First-principles data

At the optB88-vdW on rev-vdW-DF2 geometries level, an ordered monolayer of the phosphonic acid C11H25O3P (R-PO(OH)2 → RPO3H* + H*, R = undecyl, H* on a surface anion) on bare Cu2O(111) surface (4.84 × 10¹⁴ molecules/cm², 3 per cell) (remark: not checked against measurements; a non-stoichiometric surface may be more stable; not every molecule is bonded to the surface; protons moved, so the layer isn't quite the equation's product; includes a rearrangement of the surface) shows a per-molecule reaction energy ΔE_r (from the uncoated surface and gaseous reactant, ΔE_r < 0 favorable) of -3.27 eV. At the r2SCAN meta-GGA level, hexagonal Al0.67Sc0.33N (layered, basal planes fixed flat) with 6.25% Ca cation-site occupancy and a compensating N-site vacancy fraction of 2.08% (zero stress, one Al29Sc16Ca3N47 special quasirandom structure (SQS)) (remark: the same calculation in HSE06 missed its lab check) shows a calculated band gap E_g (counting any defect levels) of 1.3 eV. According to HSE06 (relaxed in HSE06), Cl on O's site in amorphous In-Ga oxide (In:Ga = 1:2) (at an O site originally bonded to Ga at 1.87 Å, Ga at 1.88 Å, Ga at 2.04 Å, Fermi level at the conduction band minimum, against ½Cl2 and ½O2) (remark: a learned potential made the glass; not checked against measurements; one site in one model) has an E_form, charge state +1 of 2.50 eV and an E_form, charge state -1 of 3.91 eV. According to r2SCAN+rVV10, B1 MgO with 4 substitutional Be on the Mg sublattice per 16-formula-unit supercell ((001)-oriented film, -1% biaxial epitaxial strain, one SQS supercell, P1 symmetry, a_pc ≤ b_pc) (remark: not checked against measurements; includes local shifts around the defects) has an average polar shift of Mg in the a direction of 0.040 Å, a mean polar off-centring of magnesium along the b axis of 0.045 Å, an avg. Mg polar shift ∥ c of 0.079 Å and an ionic polarization calculated from formal charges of 51.1 μC/cm². According to r2SCAN meta-GGA, interstitial H in zinc-blende GaP (F-43m) (charge +1) (remark: rough, as an atom is too loosely held to be harmonic) has a minimum principal value of the onsite force-constant tensor Φ_ii of the hydrogen atom of 0.5 eV/Å², an intermediate principal value of the onsite force-constant tensor Φ_ii of the hydrogen atom of 0.5 eV/Å² and a maximum principal value of the onsite force-constant tensor Φ_ii of the hydrogen atom of 20.7 eV/Å². At the HSE06 on r2SCAN geometries level, In_Si at the (111) CTB in SiC (carborundum) (No. 216) (ortho-twin, in the -1 charge state) (remark: not checked against measurements) shows a dopant segregation energy at the site closest to the fault plane, taken from the side of the polar fault with the lower dopant energy, negative values meaning segregation is favored of -0.029 eV. At the RPBE on r2SCAN geometries level, the recoil ejection of F from the surface of fluorinated monoclinic HfO2(001), with 7.6 bridging F per nm² (kick 25° from the outward normal at a random open azimuth to the F atom, which has 2 F-Hf bonds to the surface and is outermost, 1.06 nm² cell at 0 K) (remark: not checked against measurements) shows a rigid dissociation energy for loss of neutral F (no atoms relaxed) of 6.78 eV. At the RPBE level, diffusion of In along the Σ9 (221)[1-10] symmetric tilt grain boundary of fcc Cu (remark: the same calculation in r2SCAN missed its lab check; may depend on the cell's width) shows a [11-4] diffusion activation energy, migration plus any defect formation of 1.11 eV, a minimum activation energy over directions, referenced to bulk diffusion of -0.71 eV and a segregation-corrected activation energy difference, Q_gb + E_seg − Q_bulk (easiest direction) of -1.12 eV.